[PBEsol on HSE06 geometries] α-Al2O3 [R-3c], N_O-N_O complex, charge +1, spin 1/2, about C1 symmetry, nucleus: Al with 4 O at 1.76 to 2.22 Å and 2 N at 1.86 to 2.05 Å, 2.05 Å from the atom with the most spin (remark: the sign means little, as η is near 1): ²⁷Al CQ = 8.11 MHz